Calculated properties

At the GGA-PBEsol level, 2H-GeC shows a cell length a of 3.228 Å, a cell length c of 5.311 Å, a calculated density of 5.863 g cm⁻³, a mean nearest-neighbour distance of 1.979 Å, a min. C–1NN distance of 1.979 Å and a maximum distance from C to its first-shell neighbors of 1.990 Å. At the GGA-PBEsol level, zinc-blende ZnTe (+0.5% biaxial strain in the (111) plane) shows a cell length a of 6.079 Å, a calculated density of 5.707 g cm⁻³, a mean nearest-neighbour distance of 2.628 Å, a min. Zn–1NN distance of 2.628 Å, a maximum distance from Zn to its first-shell neighbors of 2.634 Å and a relative change in the (111) interplanar spacing of -0.292 %. Experimentally, unstrained ZnTe (cubic, F-43m) has a density of 5.67 g/cm³ (single crystal). Experimentally, unstrained ZnTe (zincblende, F-43m) has a = 6.09 Å (300 K).